H2O* → OH* + H* on Ru(10-15) with 2.4 Me-amd per nm², 1.69 nm² cell, Me-amd: N,N'-dimethylacetamidinate by rev-vdW-DF2 (remark: this method missed its lab check on clean surfaces' barriers; the clean surface's cell may differ in width) → transition-state energy relative to that on the clean surface, both referenced to the gas phase 0.34 eV
dissociation of Mo(N(CH3)2)4* into Mo(CH3NCH2)(N(CH3)2)3* and H* on Mo(321) with 5.4 preadsorbed Al atoms per nm², surface cell area 1.67 nm² by rev-vdW-DF2 (remark: this method missed its lab check on clean surfaces' barriers; the clean surface was searched harder than the layer) → transition-state energy relative to that on the clean surface, both referenced to the gas phase 1.28 eV
dissociation of adsorbed SiHCl3 into adsorbed SiCl3 and H on the F-covered, Si-terminated Mo3Si(110) surface (14.8 F nm⁻²), surface cell area 1.35 nm² by r2SCAN+rVV10//rev-vdW-DF2 (remark: the same calculation in rev-vdW-DF2 missed its lab check on clean surfaces' barriers; the layer has a lower arrangement that the search missed; the surface itself rearranges; counts from the reactant's rearranged layer; the top may be too high, as its layer is in a higher form than the reactant's; may include a further rebuilding of the surface; the barrier may be too low, as DFT didn't follow the whole path; it binds differently on the clean surface; the clean surface's value is doubtful) → transition-state energy relative to that on the clean surface, both referenced to the gas phase 1.38 eV
reaction Rh(C2H4)2(acac)* → Rh(CH3C(O)CHC(CH2)O)(C2H4)2* + H* on Rh(211) precovered with 7.3 CO per nm², 1.78 nm² cell, acac: acetylacetonate by r2SCAN+rVV10//rev-vdW-DF2 (remark: the same calculation in rev-vdW-DF2 missed its lab check on clean surfaces' barriers; the slab's lower magnetic state isn't used; it binds differently on the clean surface) → transition-state energy relative to that on the clean surface, both referenced to the gas phase 1.28 eV
H elimination from adsorbed Si2H6 to adsorbed SiH3SiH2 on Si-terminated IrSi(011) (lattice axes b < a < c) carrying 5.1 F/nm², surface cell area 1.57 nm² by r2SCAN+rVV10//rev-vdW-DF2 (remark: the same calculation in rev-vdW-DF2 missed its lab check on clean surfaces' barriers; the clean surface's value is doubtful) → transition-state energy relative to that on the clean surface, both referenced to the gas phase -0.41 eV
reaction Ni(iPr-amd)2* → Ni(CH3CH(CH3)NC(CH2)NCH(CH3)CH3)(iPr-amd)* + H* on Ni/Si-terminated NiSi(111) precovered with 7.8 Ni per nm², 1.54 nm² cell, iPr-amd: N,N'-diisopropylacetamidinate by rev-vdW-DF2 (remark: this method missed its lab check on clean surfaces' barriers; the surface itself rearranges; close to its periodic image, so may depend on the cell's size; the clean surface was searched harder than the layer; it binds differently on the clean surface) → transition-state energy relative to that on the clean surface, both referenced to the gas phase -1.17 eV
the reaction HCl* → Cl* + H* on Ir(111) precovered with 7.8 Cl per nm², 1.03 nm² cell by r2SCAN+rVV10//rev-vdW-DF2 (remark: the same calculation in rev-vdW-DF2 missed its lab check on clean surfaces' barriers; the search may have missed a lower arrangement of the layer; it binds differently on the clean surface) → transition-state energy relative to that on the clean surface, both referenced to the gas phase 0.72 eV
Cl elimination from adsorbed SiH2Cl2 to adsorbed SiH2Cl on Si-terminated PtSi(011) (lattice axes b < a < c) carrying 5.1 F/nm², surface cell area 1.58 nm² by rev-vdW-DF2 (remark: this method missed its lab check on clean surfaces' barriers; it binds differently on the clean surface) → transition-state energy relative to that on the clean surface, both referenced to the gas phase 1.36 eV
reaction Co(iPr-amd)2* → Co(CH3CH(CH3)NC(CH3)NC(CH3)CH3)(iPr-amd)* + H* on Co/Si-terminated CoSi(100) precovered with 2.6 CH3 per nm², 1.56 nm² cell, iPr-amd: N,N'-diisopropylacetamidinate by RPBE//rev-vdW-DF2 (remark: the barrier may be far too high, as the path may not begin at the reactant's lowest pose; may be bound too weakly, as this method favours another spin; it binds differently on the clean surface) → transition-state energy relative to that on the clean surface, both referenced to the gas phase 1.42 eV
Al(CH3)3* → Al(CH3)2* + CH3* on Al3Ta(110) with Al termination and a CH3O precoverage of 8.6 per nm², surface cell area 1.4 nm² by rev-vdW-DF2 (remark: this method missed its lab check on clean surfaces' barriers; the layer has a lower arrangement that the search missed; the saddle has no imaginary mode on a rigid slab; the surface itself rearranges; the layer rearranges into a higher form than its reference, and a lower one may exist; the clean surface was searched harder than the layer; getting through the layer probably has a higher barrier; it binds differently on the clean surface; the clean surface's value is doubtful) → transition-state energy relative to that on the clean surface, both referenced to the gas phase 2.47 eV
the reaction Al(C2H5)3* → Al(C2H5)2* + C2H5* on Al-terminated γ-TiAl(110) precovered with 7.3 Br per nm², 1.37 nm² cell by r2SCAN+rVV10//rev-vdW-DF2 (remark: the same calculation in rev-vdW-DF2 missed its lab check on clean surfaces' barriers; the layer has a lower arrangement that the search missed; the saddle has no imaginary mode on a rigid slab; the surface itself rearranges; may include a further rebuilding of the surface; the saddle is mainly another motion than the bond's breaking; the slab's lower magnetic state isn't used; the clean surface's value is doubtful; it binds differently on the clean surface) → transition-state energy relative to that on the clean surface, both referenced to the gas phase 0.44 eV
the reaction CoH(PF3)4* → Co(PF3)4* + H* on Si-terminated CoSi2(111) precovered with 6.1 Co per nm², 1.49 nm² cell by rev-vdW-DF2 (remark: this method missed its lab check on clean surfaces' barriers; the barrier may be far too high, as the path may not begin at the reactant's lowest pose; the program warned about an electronic state; only an estimate, as no saddle converged; it binds differently on the clean surface) → transition-state energy relative to that on the clean surface, both referenced to the gas phase -1.03 eV
splitting of surface-bound AlH(CH3)2 into surface-bound Al(CH3)2 and H on the Al/Rh-terminated (110) face of RhAl already carrying 7.9 CH3 adsorbates per square nanometer, surface cell area 1.01 nm² by RPBE//rev-vdW-DF2 (remark: the surface itself rearranges; the layer rearranges into a higher form than its reference, and a lower one may exist; it binds differently on the clean surface; the clean surface's value is doubtful) → transition-state energy relative to that on the clean surface, both referenced to the gas phase 2.91 eV
reaction Ni(CH2CHCH2)(Cp)* → Ni(cyclo[CCHCHCHCH])(CH2CHCH2)* + H* on Ni-terminated δ-Ni2Si(100) (axes b < a < c) precovered with 7.6 H per nm², surface cell area 1.05 nm² by r2SCAN+rVV10//rev-vdW-DF2 (remark: the same calculation in rev-vdW-DF2 missed its lab check on clean surfaces' barriers; the layer rearranges into a higher form than its reference, and a lower one may exist; DFT didn't follow the whole path; it binds differently on the clean surface) → transition-state energy relative to that on the clean surface, both referenced to the gas phase 1.19 eV
decomposition of SiH2I2* to SiHI2* + H* over silicon-terminated tetragonal WSi2(112) with preadsorbed oxygen (12.9 atoms/nm²), surface cell area 1.24 nm² by rev-vdW-DF2 (remark: this method missed its lab check on clean surfaces' barriers; the surface itself rearranges; may include a further rebuilding of the surface; it binds differently on the clean surface) → transition-state energy relative to that on the clean surface, both referenced to the gas phase 0.92 eV
reaction SiH3CH3* → CH3* + SiH3* on Si-terminated MnP-type RhSi(011) (axes b < a < c) precovered with 10.1 F per nm², surface cell area 1.58 nm² by rev-vdW-DF2 (remark: this method missed its lab check on clean surfaces' barriers; the layer has a lower arrangement that the search missed; the saddle has no imaginary mode on a rigid slab; the surface itself rearranges; counts from the reactant's rearranged layer; the top may be too high, as its layer is in a higher form than the reactant's; may include a further rebuilding of the surface; it binds differently on the clean surface) → transition-state energy relative to that on the clean surface, both referenced to the gas phase -0.36 eV
reaction Co(CH3N(CH2)CH2CH2N(CH3)CH3)* → Co* + CH3N(CH2)CH2CH2N(CH3)CH3* on Al/Co-terminated CoAl(110) precovered with 2.2 I per nm², surface cell area 0.91 nm² by rev-vdW-DF2 (remark: this method missed its lab check on clean surfaces' barriers; the barrier may be too high, as the path starts above the reactants' lowest state; only an estimate, as no saddle converged; the clean surface's value is doubtful) → transition-state energy relative to that on the clean surface, both referenced to the gas phase 0.07 eV
SiH3–H bond-breaking step SiH4* → SiH3* + H* on Si-terminated TaSi2(10-12) with 7.9 CH3O nm⁻² preadsorbed, surface cell area 1.53 nm² by rev-vdW-DF2 (remark: this method missed its lab check on clean surfaces' barriers; the layer has a lower arrangement that the search missed; the surface itself rearranges; counts from the reactant's rearranged layer; the top may be too high, as its layer is in a higher form than the reactant's; the search may have missed a lower arrangement of the layer; may include a further rebuilding of the surface; it binds differently on the clean surface) → transition-state energy relative to that on the clean surface, both referenced to the gas phase 0.82 eV
splitting of Nb(CH3)3Cl2* into Nb(CH3)2Cl2* and CH3* on the silicon-terminated (10-12) face of NbSi2 already carrying 5.2 adsorbed iodine atoms per square nanometer, surface cell area 1.53 nm² by r2SCAN+rVV10//rev-vdW-DF2 (remark: the same calculation in rev-vdW-DF2 missed its lab check on clean surfaces' barriers; the layer rearranges into a higher form than its reference, and a lower one may exist; it binds differently on the clean surface) → transition-state energy relative to that on the clean surface, both referenced to the gas phase 3.25 eV
reaction Al(CH3CH(CH2)CH3)3* → Al(CH3CH(CH2)CH3)2* + CH3CH(CH2)CH3* on Al-terminated RuAl(100) precovered with 1.2 dmbd per nm², 1.61 nm² cell, dmbd: 2,3-dimethylbutadiene by optB88-vdW//rev-vdW-DF2 (remark: the same calculation in rev-vdW-DF2 missed its lab check on clean surfaces' barriers; the clean surface was searched harder than the layer; it binds differently on the clean surface) → transition-state energy relative to that on the clean surface, both referenced to the gas phase 0.99 eV
the reaction Ni(Me-amd)2* → Ni(CH3NC(CH3)NCH2)(Me-amd)* + H* on Al/Ni-terminated NiAl(110) precovered with 2.4 Me-amd per nm², 1.64 nm² cell, Me-amd: N,N'-dimethylacetamidinate by optB88-vdW//rev-vdW-DF2 (remark: the same calculation in rev-vdW-DF2 missed its lab check on clean surfaces' barriers; it binds differently on the clean surface) → transition-state energy relative to that on the clean surface, both referenced to the gas phase 1.74 eV
the reaction Al(CH3)2Cl* → Al(CH3)2* + Cl* on Al-terminated θ-CuAl2(001) precovered with 1.1 iPr-amd per nm², 1.83 nm² cell, iPr-amd: N,N'-diisopropylacetamidinate by RPBE//rev-vdW-DF2 (remark: the clean surface's cell may differ in width) → transition-state energy relative to that on the clean surface, both referenced to the gas phase 0.30 eV
reaction Ti(CH3)2Cp2* → Ti(cyclo[CCHCHCHCH])(CH3)2(Cp)* + H* on Si-terminated C54-TiSi2(111) precovered with 8.8 Cl per nm², surface cell area 1.82 nm² by r2SCAN+rVV10//rev-vdW-DF2 (remark: the same calculation in rev-vdW-DF2 missed its lab check on clean surfaces' barriers; the barrier may be far too high, as the path may not begin at the reactant's lowest pose; the surface itself rearranges; counts from the reactant's rearranged layer; the top may be too high, as its layer is in a higher form than the reactant's; may include a further rebuilding of the surface; it binds differently on the clean surface) → transition-state energy relative to that on the clean surface, both referenced to the gas phase 1.82 eV
the reaction MoH2Cp2* → MoH2(cyclo[CCHCHCHCH])(Cp)* + H* on Si-terminated tetragonal MoSi2(112) precovered with 7.3 H per nm², 1.65 nm² cell by rev-vdW-DF2 (remark: this method missed its lab check on clean surfaces' barriers; the clean surface's value is doubtful) → transition-state energy relative to that on the clean surface, both referenced to the gas phase -0.25 eV
reaction HF* → F* + H* on Ru/Si-terminated CsCl-type RuSi(110) precovered with 10.3 F per nm², surface cell area 0.97 nm² by RPBE//rev-vdW-DF2 (remark: the layer has a lower arrangement that the search missed; the barrier may be too high, as the path starts above the reactants' lowest state; the surface itself rearranges; counts from the reactant's rearranged layer; the top may be too high, as its layer is in a higher form than the reactant's; the search may have missed a lower arrangement of the layer; may include a further rebuilding of the surface; the layer is metastable; a lower path, on which other bonds change too, may exist; it binds differently on the clean surface) → transition-state energy relative to that on the clean surface, both referenced to the gas phase 1.07 eV